First-principles data

With transition-state theory on r2SCAN+rVV10, we obtain for one adsorbed In atom on an Au(100) substrate (remark: this method missed its lab check on barriers; the prefactor is assumed, and may be tenfold off) a rate per path of exchange with a surface atom (25 °C) of 4.4e+07 s⁻¹, a rate per path of exchange with a surface atom (100 °C) of 4e+08 s⁻¹, a rate per path of exchange with a surface atom (250 °C) of 4.9e+09 s⁻¹ and a rate per path of exchange with a surface atom (400 °C) of 2e+10 s⁻¹.
With transition-state theory on r2SCAN+rVV10, we obtain for a single W adatom on Mo(110) with Ge in a quarter of its top layer (remark: not checked against measurements; the added element's arrangement is assumed; the prefactor is assumed, and may be tenfold off) a rate per path of exchange with a surface atom (25 °C) of 160000 s⁻¹, a rate per path of exchange with a surface atom (100 °C) of 4.3e+06 s⁻¹, a rate per path of exchange with a surface atom (250 °C) of 1.8e+08 s⁻¹ and a rate per path of exchange with a surface atom (400 °C) of 1.4e+09 s⁻¹.